Simulation summary

According to r2SCAN meta-GGA, sample 2 of the Si0.5Ge0.5/amorphous Ti0.33(Si,Ge)0.67 junction with Si replaced by Al at site 2 of plane 1 (neighbour shell of 1 Ti, 2 Ge and 2 Si) has a volume added by the dopant of 3.32 Å³, an energy left once the dopant is taken out of -6e-05 eV and a volume change left once the dopant is taken out, in size of 0.060 Å³. At the r2SCAN meta-GGA level, B for Si in plane 1 (site 1, with 4 Si as neighbours) at a contact of amorphous Ti0.50Si0.50 on Si, wide sample 4 shows a volume added by the dopant of -7.94 Å³, an energy left once the dopant is taken out of 0.034 eV and a volume change left once the dopant is taken out, in size of 0.67 Å³. At the r2SCAN meta-GGA level, the boron impurity occupying silicon site 2 in plane 2, surrounded by 4 Si, at an amorphous Ni0.50Si0.50 contact on silicon (sample 3) shows a volume added by the dopant of -13.1 Å³, an energy left once the dopant is taken out of 0.00045 eV and a volume change left once the dopant is taken out, in size of 0.094 Å³. According to r2SCAN meta-GGA, the Ga_Ge defect with 5 Ti, 1 Ge and 3 Si neighbours in amorphous Ti0.50(Si,Ge)0.50 at its contact with the Si0.5Ge0.5 substrate (site 17, wide sample 3) has a volume added by the dopant of 0.285 Å³, an energy left once the dopant is taken out of 0.00036 eV and a volume change left once the dopant is taken out, in size of 0.30 Å³. According to r2SCAN meta-GGA, the As-for-Si substitution in layer 1 of a-Ti0.50Si0.50/Si interface sample 7 (site 3, NN: 4 Ti + 2 Si) has a volume added by the dopant of 3.12 Å³, an energy left once the dopant is taken out of 0.00043 eV and a volume change left once the dopant is taken out, in size of 0.045 Å³. At the r2SCAN meta-GGA level, sulfur incorporated in the film on the Si site surrounded by 2 Ti and 4 Si atoms (site 1) in wide sample 4 of silicon contacted with amorphous Ti0.50Si0.50 shows a volume added by the dopant of 4.56 Å³, an energy left once the dopant is taken out of -0.020 eV and a volume change left once the dopant is taken out, in size of 2.0 Å³. At the r2SCAN meta-GGA level, the B_Ge defect with 2 Ti, 2 Ge and 2 Si neighbours in amorphous Ti0.50(Si,Ge)0.50 at its contact with the Si0.5Ge0.5 substrate (site 5, wide sample 9) shows a volume added by the dopant of -11.9 Å³, an energy left once the dopant is taken out of 0.0012 eV and a volume change left once the dopant is taken out, in size of 0.022 Å³. At the r2SCAN meta-GGA level, a-Ti0.33(Si,Ge)0.67/Si0.5Ge0.5 (contact sample 1, dopant: Sb on Ge, plane 2, site 4, NN: 3 Ge, 1 Si) shows a volume added by the dopant of 7.02 Å³, an energy left once the dopant is taken out of 0.00015 eV and a volume change left once the dopant is taken out, in size of 0.11 Å³.